Formula, Space group, Case, Method, Remark, Result
copper, No. 225, "cleavage through a sheet of Pd on Cu sites in the (111) plane, palladium sheet concentration 4.52/nm², equivalent to 1 in every 4 primitive planar cells, neutral supercell, split at an interlayer distance of 2.06 Å and then relaxed, Pd on the exposed face", DFT (r2SCAN), -, Pd Bader charge -0.39 e; closest Pd-Cu contact 2.528 Å; vertical position of Pd with respect to the outermost host atom (positive outward) 0.07 Å
reaction of adsorbed Zn(C₂H₅)₂F with adsorbed RuF₄ to form adsorbed Ru(C₂H₅)F₄ and Zn(C₂H₅)F on Ru(0001), -, -, rev-vdW-DF2, this method puts whole depositions too far uphill, Δ_rE for separately adsorbed species -0.44 eV
gaseous GaH2(NEt2), -, name: (diethylamido)dihydridogallium, ωB97M-V//ωB97X-D3(BJ), not checked against measurements, AIE 7.70 eV
SiO adsorbed on the Al/Ir-terminated IrAl(110) surface, -, -, rev-vdW-DF2, this method missed its lab check on binding energies; a pose that displaces a surface atom is lower, Gibbs free energy change on adsorption (harmonic) at 200 °C and 10 Pa -1.59 eV; Gibbs free energy change on adsorption (harmonic) at 300 °C and 10 Pa -1.36 eV; Gibbs free energy change on adsorption (harmonic) at 400 °C and 10 Pa -1.12 eV
α-cristobalite SiO2(101) with 4.9 single silanols per nm², -, "etch step (*O)Si(OH)3 + H2O(g) → *OH + Si(OH)4(g) (H2O breaking the last Si-O back bond, with a neighbouring group of the surface as the proton's relay; once the site has reacted with 2 H2O), 1.63 nm² cell", HSE06-D3(BJ)//r²SCAN+rVV10, -, "calculated band gap of the thin slab before the reaction step, including surface states 7.71 eV; energy of the highest occupied state of the initial slab, referenced to vacuum -9.18 eV; slab conduction band minimum (CBM) including surface states, relative to vacuum, before reaction -1.47 eV; calculated thin-slab energy gap at the reaction saddle point, taking surface states into account 6.78 eV; calculated thin-slab band gap including surface states after the reaction step and removal of any gaseous product 7.47 eV; highest occupied energy level of the slab relative to vacuum after the reaction step and removal of any gaseous product -8.73 eV"
cleavage of the acetylacetonate ligand from adsorbed Al(C₂H₅)(acac) on Al/Sc-terminated Al₃Sc(111) (both fragments remaining adsorbed), -, acac: acetylacetonate, RPBE//rev-vdW-DF2, this method puts whole depositions too far uphill, Δ_rE for separately adsorbed species -0.32 eV
TiO₂ crystallized in the anatase phase, -, "film with +2% equibiaxial strain in the (001) plane, I41/amd symmetry, undistorted anatase axes ordered a ≤ b", PBEsol on r²SCAN+rVV10 geometries, this method missed its lab check, high-frequency dielectric constant along a 6.90; electronic dielectric constant ε_∞ along b 6.90; ε^∞_cc 6.43
gas-phase dissociation SiMe3(CF3) → SiMe2(CF3) + CH3, -, -, ωB97M-V//ωB97X-D3(BJ), not checked against measurements, bond dissociation energy D_0 4.09 eV
gas-phase reaction SiCl3(CH2CH2CH3) + Si(OOH)(OSiH3)3 → Si(OSiH3)3(OOSiCl2(CH2CH2CH3)) + HCl, -, second reactant: a molecular model of a hydroperoxide; surface modeled: silica, PW6B95-D3(BJ)//ωB97X-D3(BJ), not checked against measurements, ΔH‡(298 K) relative to separated reactants on the singlet surface 79.0 kJ/mol
Si3H8 adsorbed on Si-terminated C54-TiSi2(111) precovered with 8.8 Br per nm², -, 1.36 nm² cell, r²SCAN+rVV10//rev-vdW-DF2, the same calculation in rev-vdW-DF2 missed its lab check on clean surfaces; the surface itself rearranges; the layer rearranges into a lower form than its reference; it may split as it lands; an adsorbed state may be short-lived; the search may have missed a lower arrangement of the layer; may include a further rebuilding of the surface; the layer is metastable; it binds differently on the clean surface, ΔE_ads relative to the clean surface (positive = weaker adsorption) 0.50 eV
surface reaction cyclo[CH₂CH₂CH₂CH₂CH₂](ads) → cyclo[CH₂CH₂CH₂CH₂CH](ads) + H(ads) on tetragonal MoSi₂(112) (Si termination), -, -, r²SCAN+rVV10//rev-vdW-DF2, the same calculation in rev-vdW-DF2 missed its lab check, transition-state energy relative to the adsorbed reactant 1.17 eV; transition-state energy relative to the gas-phase reactant 0.74 eV
perovskite modification of NaTaO₃, -, "(001)-oriented film under +3% biaxial strain, space group Cc", r²SCAN+rVV10, not checked against measurements, oxygen character of the valence-band-edge states 0.99; Ta contribution to the conduction band minimum 0.94; O contribution to the conduction band minimum 0.06
C, Fd-3m, "interstitial Co, in the lowest form on its migration path", DFT-PBEsol, a rival form or path lies close; the same calculation in r2SCAN missed its lab check, relaxation volume ΔV_rel of the 0 charge state 15.8 Å^3
HCO adsorbed on the Mo(110) surface, -, -, rev-vdW-DF2, this method missed its lab check, "formation energy referenced to gas-phase CH₄, H₂O and H₂ 0.19 eV"
amorphous InGaZnO4 of low density (5.53 g/cm³), -, "Zn atom (bonded to 4 O at 1.84 to 2.12 Å), defect-free, quenched sample 3", LAK on r²SCAN geometries, such values missed their lab check; a learned potential made the glass, C_Q (e²qQ/h) of ⁶⁷Zn -30.7 MHz
"oxygen interstitial defect in a-In-Zn-O, In/Zn = 1/2", -, "at a site where it rests at charge 0 as a peroxide ion, with O bonded to Zn at 1.99 Å, In at 2.13 Å, Zn at 2.45 Å, and O bonded to Zn at 2.08 Å, In at 2.30 Å, In at 2.31 Å, Fermi level at the conduction band minimum, against ½O2", HISS, "a learned potential made the glass; not checked against measurements, and a related check on crystals missed; one site in one model; includes a lasting rearrangement of the glass", "E_form, charge state -2 -1.84 eV"